{"compound": "Si on Ga's site with added H near the interface of Si3N4 on the polar faces of Al0.25Ga0.75N", "system": "3.2 Å into the Al0.25Ga0.75N from interface 1, the metal face, (0001), of Al0.25Ga0.75N against Si3N4", "method": "HSE06", "remark": "one site in one model; not checked against measurements", "energy required to remove the H atom to a free neutral atom at fixed defect charge 0 [eV]": 1.64, "H binding energy Eb (free-atom reference, positive if bound, EF at the Al0.25Ga0.75N CBM) [eV]": 1.64}
{"compound": "bixbyite In2O3", "space_group": "Ia-3, No. 206", "system": "substitutional Pb impurity at the In site (Pb_In), C2-symmetric In site, charge +1, no free-carrier scattering, 1e20 defects/cm³", "method": "PBEsol (partly with r2SCAN force constants) + T-matrix and Boltzmann transport", "remark": "the same calculation in r2SCAN missed its lab check on dopants that give free carriers", "κ_lat at 300 K with the defects modeled as pure mass disorder [W/m·K]": 11.7}
{"compound": "low-density non-crystalline InGaZnO4 (mass density 5.53 g/cm³)", "system": "O atom (bonded to 1 Ga and 2 Zn; to 1 Ga and 3 Zn without the defect; 2.89 Å from the defect) at interstitial H (charge +1; as a hydroxyl; nearest metals Ga at 2.3 Å, Zn at 2.3 Å, Zn at 2.7 Å, Ga at 2.8 Å and In at 3.0 Å)", "method": "r2SCAN", "remark": "such values missed their lab check; a learned potential made the glass", "C_Q(¹⁷O) [MHz]": 4.52, "EFG asymmetry parameter η": 0.78}
{"compound": "YAl3N4", "space_group": "Cm", "system": "Pb on Al's site, an ordered alloy, on the 2a site with 4 N neighbours at a mean 1.96 Å", "method": "r2SCAN with HSE06 band edges", "remark": "a charge may not be stable; this method missed its lab check on levels", "E_ZPL (hole capture, initial charge 0) [eV]": 1.96, "reorganization energy for hole capture by the q = 0 defect [eV]": 0.77, "mean energy of the phonons coupled to hole capture by a centre of charge 0 [meV]": 51, "Huang–Rhys factor S (lower bound, hole capture, q = 0)": 15.1, "classical barrier ΔEb for non-radiative hole capture in the 0 charge state [eV]": 0.47, "photoluminescence linewidth at 300 K for recombination of a valence-band hole with the defect in charge state 0 [eV]": 0.53}
{"compound": "O on N's site with added H near the interface of Al2SiO5 on GaN(0001)", "system": "4.1 Å into the GaN from interface 1, the Ga face, (0001), of GaN against Al2SiO5", "method": "HSE06", "remark": "one site in one model; its depth differs with its charge; not checked against measurements", "passivation energy referenced to molecular H2 (negative = exothermic, EF at mid-gap of GaN) [eV]": 0.63}
{"compound": "GaAs", "space_group": "F-43m", "system": "Ni on Ga's site at the As core of the 30° Shockley partial, Burgers vector 1/6⟨112⟩, line along ⟨110⟩, glide plane (111), core structure: glide set, with its core atoms paired along the line, one defect per 16.0 Å of line", "method": "HSE06 on r2SCAN geometries", "remark": "the same calculation in r2SCAN missed its lab check in Si", "defect–dislocation binding energy for q = 0, positive for attraction [eV]": 0.54}
{"compound": "interstitial In near the interface in model 2 of a-SiO2 on a-InGaZnO4", "system": "0.6 Å into the amorphous SiO2 from interface 1, bonded to 6 O at charge +3, bonded to 6 O at charge +1, Fermi level at the VBM of amorphous InGaZnO4, against tetragonal In", "method": "HSE06", "remark": "one site in one model; includes a wider rearrangement of the stack; not converged with the cell's size; a hybrid's energy for a metal is a doubtful reference; not checked against measurements", "formation energy of the defect with charge q = +3 [eV]": -7.01}
{"compound": "gaseous P(iPr)3", "system": "name: triisopropylphosphine", "method": "r2SCAN-D4//ωB97X-D3(BJ)", "remark": "not checked against measurements", "adiabatic ionization energy [eV]": 6.99}